DFT results

Crystal	Symmetry	Functional	Result
In4AsP3	P-43m	r2SCAN+rVV10	Bader volume averaged over In sites 21.9 Å^3; Bader volume averaged over As sites 31.8 Å^3; Bader volume averaged over P sites 29.9 Å^3
CdSe	I4/m	r2SCAN+rVV10	Bader volume averaged over Cd sites 23.1 Å^3; Bader volume averaged over Se sites 36.8 Å^3
VP4	C2/c	DFT-r2SCAN	Bader volume averaged over V sites 10.4 Å^3; Bader volume averaged over P sites 18.1 Å^3
MnPd5Sn3	P63/mcm	DFT-r2SCAN	Bader volume averaged over Mn sites 12.2 Å^3; Bader volume averaged over Pd sites 17.8 Å^3; Bader volume averaged over Sn sites 17.1 Å^3
Na3LiHf2O6	C2/m	DFT-r2SCAN	Bader volume averaged over Na sites 7.9 Å^3; Bader volume averaged over Li sites 3.3 Å^3; Bader volume averaged over Hf sites 9.9 Å^3; Bader volume averaged over O sites 15.6 Å^3
CdAl4Sb4S	R3m	r2SCAN+rVV10	Bader volume averaged over Cd sites 23.6 Å^3; Bader volume averaged over Al sites 9.5 Å^3; Bader volume averaged over Sb sites 47.5 Å^3; Bader volume averaged over S sites 31.9 Å^3
Ca2LaInO	P4/mmm	DFT-r2SCAN	Bader volume averaged over Ca sites 15.2 Å^3; Bader volume averaged over La sites 25.4 Å^3; Bader volume averaged over In sites 50.2 Å^3; Bader volume averaged over O sites 15.4 Å^3
Li3Al3(PO4)3(OH)2F	P1	DFT-r2SCAN	Bader volume averaged over Li sites 3.1 Å^3; Bader volume averaged over Al sites 3.2 Å^3; Bader volume averaged over H sites 1.7 Å^3; Bader volume averaged over P sites 2.7 Å^3; Bader volume averaged over O sites 14.1 Å^3; Bader volume averaged over F sites 12.5 Å^3
RhIrPt2	Pmm2	DFT-r2SCAN	Bader volume averaged over Rh sites 13.2 Å^3; Bader volume averaged over Ir sites 14.8 Å^3; Bader volume averaged over Pt sites 15.2 Å^3
KNa2NpO5	Immm	DFT-r2SCAN	Bader volume averaged over K sites 20.6 Å^3; Bader volume averaged over Na sites 9.1 Å^3; Bader volume averaged over Np sites 13.0 Å^3; Bader volume averaged over O sites 17.5 Å^3
Sr2Zn2SnSi	P-6m2	DFT-r2SCAN	Bader volume averaged over Sr sites 20.5 Å^3; Bader volume averaged over Zn sites 22.2 Å^3; Bader volume averaged over Sn sites 37.6 Å^3; Bader volume averaged over Si sites 33.7 Å^3
Pt3Ga7	Im-3m	DFT-r2SCAN	Bader volume averaged over Pt sites 22.0 Å^3; Bader volume averaged over Ga sites 14.9 Å^3
C8H20F4O4Te	P21	r2SCAN+rVV10	Bader volume averaged over C sites 8.3 Å^3; Bader volume averaged over H sites 6.7 Å^3; Bader volume averaged over O sites 12.3 Å^3; Bader volume averaged over Te sites 14.2 Å^3; Bader volume averaged over F sites 15.6 Å^3
EuRu2P2	I4/mmm	DFT-r2SCAN	Bader volume averaged over Eu sites 19.0 Å^3; Bader volume averaged over Ru sites 16.4 Å^3; Bader volume averaged over P sites 17.7 Å^3
Rh3Ir2Pt	P4/mmm	DFT-r2SCAN	Bader volume averaged over Rh sites 13.1 Å^3; Bader volume averaged over Ir sites 14.8 Å^3; Bader volume averaged over Pt sites 15.8 Å^3
Fe2ZrI8	C2/m	r2SCAN+U+rVV10	Bader volume averaged over Fe sites 15.1 Å^3; Bader volume averaged over Zr sites 14.3 Å^3; Bader volume averaged over I sites 48.0 Å^3
LiBaPu2N4	Cmcm	DFT-r2SCAN	Bader volume averaged over Li sites 2.7 Å^3; Bader volume averaged over Ba sites 23.6 Å^3; Bader volume averaged over Pu sites 16.9 Å^3; Bader volume averaged over N sites 14.8 Å^3
Nb8Sn2Ge	C2/m	DFT-r2SCAN	Bader volume averaged over Nb sites 17.3 Å^3; Bader volume averaged over Sn sites 22.0 Å^3; Bader volume averaged over Ge sites 19.5 Å^3
AgCdInSe3	Cm	r2SCAN+rVV10	Bader volume averaged over Ag sites 24.0 Å^3; Bader volume averaged over Cd sites 22.1 Å^3; Bader volume averaged over In sites 21.4 Å^3; Bader volume averaged over Se sites 33.3 Å^3
MnF4	P21/c	r2SCAN+U+rVV10	Bader volume averaged over Mn sites 6.4 Å^3; Bader volume averaged over F sites 13.0 Å^3
CsGaSe3	P21/c	r2SCAN+rVV10	Bader volume averaged over Cs sites 39.3 Å^3; Bader volume averaged over Ga sites 13.6 Å^3; Bader volume averaged over Se sites 35.2 Å^3
Rb3Au3Bi2	R-3m	r2SCAN+rVV10	Bader volume averaged over Rb sites 28.8 Å^3; Bader volume averaged over Au sites 30.4 Å^3; Bader volume averaged over Bi sites 43.4 Å^3
G-phase Hf6Co16Si7	-	DFT-r2SCAN	Bader volume averaged over Hf sites 13.8 Å^3; Bader volume averaged over Co sites 12.0 Å^3; Bader volume averaged over Si sites 12.2 Å^3
Pb3SbCl3	P21/m	r2SCAN+rVV10	Bader volume averaged over Pb sites 27.7 Å^3; Bader volume averaged over Sb sites 37.2 Å^3; Bader volume averaged over Cl sites 31.7 Å^3
CrSbO4	P21/c	r2SCAN+U	Bader volume averaged over Cr sites 7.8 Å^3; Bader volume averaged over Sb sites 8.8 Å^3; Bader volume averaged over O sites 12.1 Å^3
CoRu2Ir3	P21/m	DFT-r2SCAN	Bader volume averaged over Co sites 9.8 Å^3; Bader volume averaged over Ru sites 12.9 Å^3; Bader volume averaged over Ir sites 15.1 Å^3
Mn6Rh5Pt	Immm	DFT-r2SCAN	Bader volume averaged over Mn sites 10.4 Å^3; Bader volume averaged over Rh sites 17.6 Å^3; Bader volume averaged over Pt sites 19.9 Å^3
AgCl2F2	P4/mbm	r2SCAN+rVV10	Bader volume averaged over Ag sites 17.1 Å^3; Bader volume averaged over Cl sites 23.2 Å^3; Bader volume averaged over F sites 13.5 Å^3
NaHgInCl6	P-31c	r2SCAN+rVV10	Bader volume averaged over Na sites 9.4 Å^3; Bader volume averaged over Hg sites 19.6 Å^3; Bader volume averaged over In sites 13.5 Å^3; Bader volume averaged over Cl sites 30.8 Å^3
CaPt2GaAl	I-4m2	DFT-r2SCAN	Bader volume averaged over Ca sites 13.5 Å^3; Bader volume averaged over Pt sites 29.8 Å^3; Bader volume averaged over Ga sites 14.2 Å^3; Bader volume averaged over Al sites 6.9 Å^3
C18H11F	P21	r2SCAN+rVV10	Bader volume averaged over C sites 11.3 Å^3; Bader volume averaged over H sites 6.6 Å^3; Bader volume averaged over F sites 16.9 Å^3
Ca3Ga5Al6	Pmmn	DFT-r2SCAN	Bader volume averaged over Ca sites 14.7 Å^3; Bader volume averaged over Ga sites 30.2 Å^3; Bader volume averaged over Al sites 15.1 Å^3